Computed values

Crystal  Case  Functional  Interatomic distance R(Zn-C) of the cleaving bond [Å]  Zn-C Mayer bond order (breaking bond)  Interatomic distance R(H-N) of the cleaving bond [Å]  H-N Mayer bond order (breaking bond)  Zn-N distance (forming bond) [Å]  Mayer bond order (MBO) of the Zn–N bond being formed
Zn(C2H5)(NH2) + NH3 → Zn(NH2)2 + C2H6 protolysis transition state in the gas phase  singlet pathway  ωB97X-D3(BJ)  2.24  0.48  1.32  0.41  2.00  0.58